{"compound": "V_N near the Al2O3/GaN(0001) interface", "system": "6.1 Å inside GaN from its N-polar (000-1) interface with Al2O3 (interface 2), bonded to 4 Ga", "method": "HSE06", "remark": "one site in one model; not converged with the cell's size; this method missed its lab check", "transition level above valence band of GaN (+3/+1) [eV]": 0.67, "transition level below conduction band of GaN (+3/+1) [eV]": 2.54, "transition level above valence band of amorphous Al2O3 (+3/+1) [eV]": 2.16, "transition level below conduction band of amorphous Al2O3 (+3/+1) [eV]": 3.27}